Simulation summary

## CCHCC(O)CH2CH2CC(a) → CH2C(O)CCHC(a) + CH2CC(a) on the iridium (100) surface
harmonic transition-state theory on RPBE//rev-vdW-DF2 results
log10 of the forward rate constant in s⁻¹ (200 °C): 0.6
log10 of the forward rate constant in s⁻¹ (300 °C): 3.0
log10 of the forward rate constant in s⁻¹ (400 °C): 4.7
log10 of the backward rate constant in s⁻¹ (300 °C, per site at unit coverages): 1.1

## Ru(acac)3* ⟶ Ru(acac)2* + acac* over Ru(0001) at a precoverage of 5.7 NH nm⁻², 1.59 nm² cell, acac: acetylacetonate
harmonic transition-state theory on rev-vdW-DF2 results
remark: this method missed its lab check on clean surfaces' barriers; the barrier may be far too high, as the path may not begin at the reactant's lowest pose; DFT didn't follow the whole path; may be too fast, as any rise to the separated fragments isn't counted
log10 of the forward rate constant in s⁻¹ (200 °C): 4.7
log10 of the forward rate constant in s⁻¹ (300 °C): 6.0
log10 of the forward rate constant in s⁻¹ (400 °C): 6.9

## the reaction Rh(cod)(Cp)* + O* → Rh(Cp)* + cyclo[CH(O)CH2CH2CHCHCH2CH2CH]* on Rh(111) precovered with 5.1 O per nm², 1.57 nm² cell, cod: 1,5-cyclooctadiene
harmonic transition-state theory on r2SCAN+rVV10//rev-vdW-DF2 results
remark: the same calculation in rev-vdW-DF2 missed its lab check on clean surfaces' barriers; the barrier may be too high, as the path starts above the reactants' lowest state; only an estimate, as no saddle converged; the slab's lower magnetic state isn't used; may be too fast, as any rise to the separated fragments isn't counted
log10 of the forward rate constant in s⁻¹ (200 °C, per site at unit coverages): -20.7
log10 of the forward rate constant in s⁻¹ (300 °C, per site at unit coverages): -14.8
log10 of the forward rate constant in s⁻¹ (400 °C, per site at unit coverages): -10.7

## reaction Mo((CH3)3CN)2(N(CH3)2)2* → Mo((CH3)3CN)2(N(CH3)2)* + N(CH3)2* on Mo(110) precovered with 4.6 CO per nm², lateral cell area: 1.75 nm²
harmonic transition-state theory on r2SCAN+rVV10//rev-vdW-DF2 results
remark: the same calculation in rev-vdW-DF2 missed its lab check on clean surfaces' barriers; may be too fast, as any rise to the separated fragments isn't counted
log10 of the forward rate constant in s⁻¹ (200 °C): 5.3
log10 of the forward rate constant in s⁻¹ (300 °C): 6.6
log10 of the forward rate constant in s⁻¹ (400 °C): 7.6

## CCOH* → CCO* + H* on Al/Ru-terminated RuAl(110)
harmonic transition-state theory on optB88-vdW//rev-vdW-DF2 results
remark: the same calculation in rev-vdW-DF2 missed its lab check on barriers
log10 of the forward rate constant in s⁻¹ (200 °C): 5.1
log10 of the forward rate constant in s⁻¹ (300 °C): 6.4
log10 of the forward rate constant in s⁻¹ (400 °C): 7.4
log10 of the backward rate constant in s⁻¹ (300 °C, per site at unit coverages): -2.1